Calculated properties

At the PBEsol level, Ba2SiS4 [P21/m] shows a VRH shear modulus G of 18.36 GPa, an E_VRH of 46.36 GPa, a maximum phonon frequency at Γ (simulation cell) of 528.6 1/cm, a ν_H of 0.263, a speed of sound (longitudinal, polycrystalline) of 3.807 km s⁻¹ and a polycrystalline transverse sound velocity of 2.160 km s⁻¹.

At the TASK level, monoclinic Ge4S2SeTe [Cm] shows a hole effective mass m_h* harmonically averaged over directions of 0.204 m_0.

At the PBEsol+SOC level, orthorhombic Ni5Ag [Cmmm] shows a D(E) averaged from about 0.2 eV below to about 0.2 eV above E_F of 1.747 states/eV per atom, a largest local magnetic moment (spin contribution) of 0.581 μ_B and a highest atom-resolved orbital moment m_L in absolute value of 0.057 μ_B.

At the HSE06+D3(BJ) level, orthorhombic Ti2WMoS2Se6 [Pmm2] (ε_biax = +2% in the (010) plane) shows a mean atomic volume of 19.6 Å³/atom.